Simulation summary

Within DFT-PBEsol, SrPtF6 [Fm-3m] (+3% biaxial strain in the (001) plane) (remark: doubtful) is found to have an orientationally averaged effective hole mass (harmonic average) of 6.629 m_e.

HfCu4Zn [F-43m] (-0.5% uniaxial strain along [110]) was studied in DFT-PBEsol, where its average volume per atom equals 13.3 Å^3/atom.

AgMnTe2 [No. 160] was studied in SevenNet-l3i5 (machine-learned potential) (remark: not the ground state), where its bulk modulus K equals 48 GPa.

Within rVV10, C6H4S4 [P-1] (at 3 GPa) (remark: doubtful) is found to have an effective mass of electrons of 2.30 m_e.

Within SevenNet-0+D3(BJ) (machine-learned potential), S8Si3Zr [No. 10] is found to have an average volume per atom of 19.6 Å^3/atom.

As2CoW [No. 194] was studied in hybrid DFT (HSE06), where its average volume per atom equals 14.6 Å^3/atom.

Within DFT-PBEsol, TiV5W2 [No. 139] is found to have a softest optical mode frequency at q = 0 (negative if unstable) of 138.6 1/cm.

Within MACE-MPA-0+D3(BJ) (machine-learned potential), Cd2SeTe [No. 156] is found to have an average volume per atom of 32.0 Å^3/atom.

Within DFT-PBEsol, Ba4Hf3O10 [I4/mmm] (-3% uniaxial strain along [001], other dimensions held) is found to have an energy difference ΔE with respect to the unstrained lattice of 12.92 meV atom⁻¹ and an applied uniaxial stress (σ > 0 for tension) of -9.243 GPa.

Ag3Pd [No. 194] was studied in HSEsol, where its density of states N(E) averaged over approximately E_F ± 0.2 eV equals 0.230 states/eV per atom.

SrAuAs [P63/mmc] was studied in DFT (r2SCAN), where its average volume per atom equals 24.8 Å^3/atom.

BaSnO3 [R-3] (at 10 GPa) was studied in DFT (r2SCAN) (remark: doubtful), where its orientationally averaged effective hole mass (harmonic average) equals 1.947 m_e.